Simulation summary

r²SCAN gives the (11-20) surface of hexagonal Hf2CBi (P6_3/mmc, no. 194) (5.1 Å film) an E_vac − EF of 3.99 eV.

HSE gives the (001) surface of cubic GaAuBa (P2_13, no. 198) (13.8 Å film) an E_vac − EF of 2.72 eV.

r²SCAN predicts that the (100) surface of tetragonal CuTlF3 (I4/mcm, no. 140) (11.9 Å film) has an E_vac − EF of 6.28 eV.

optB88-vdW predicts that the (100) surface of tetragonal AlCuPt2 (I4/mmm, no. 139) (4.0 Å film) has an E_vac − EF of 5.32 eV.

optB88-vdW predicts that the (100) surface of orthorhombic Pd3PtMg2 (Cmmm, no. 65) (6.0 Å film) has an E_vac − EF of 4.76 eV.

r²SCAN predicts that a film with its surfaces parallel to the (010) planes of AgNiSe3 (about 12 Å thick (on the ordered crystal's own axes), with S for the outermost Se) (remark: doubtful) has an E_vac − EF of 5.58 eV.

BEEF-vdW predicts that the (100) surface of orthorhombic Al3Pd (Pnma, no. 62) (10.1 Å film) (remark: doubtful: the cells may differ in a second way, such as a distortion that only some of them made, so their differences needn't come from the stated change) has an E_vac − EF of 4.60 eV.

r²SCAN gives the (110) surface of cubic niobium(II) oxide (NbO) (Pm-3m, no. 221) (9.9 Å film) an E_vac − EF of 3.06 eV.

DFT-LDA predicts that the (100) surface of orthorhombic Pd2MgCa2 (Immm, no. 71) (10.8 Å film) has an E_vac − EF of 3.39 eV.

r2SCAN+D4 predicts that the (100) surface of Ag5Cu2 (C2/m) (14.2 Å film) has an E_vac − EF of 4.25 eV.

HSE gives a (101) film of Fe4CoSi (about 11 Å thick (on the ordered crystal's own axes)) an E_vac − EF of 3.86 eV.

DFT-LDA predicts that the (100) surface of In2Sn (C2/m) (10.0 Å film) has an E_vac − EF of 4.06 eV.

GGA-PBEsol gives the (001) surface of monoclinic Ca2Sr5 (C2/m, no. 12) (9.1 Å film) an E_vac − EF of 2.52 eV.

SOGGA predicts that a film with its surfaces parallel to the (110) planes of barium vanadium trisulfide (BaVS3) (about 11 Å thick, with O for the outermost S) has an E_vac − EF of 3.08 eV.

r2SCAN-L predicts that a nanosheet of tetragonal Ti2SiAsTe2 (P-4m2, no. 115) (1 layer) has an E_vac − EF of 4.71 eV.

SG4 predicts that the (010) surface of monoclinic NiSr2Ge2 (C2/m, no. 12) (6.4 Å film) has an E_vac − EF of 3.14 eV.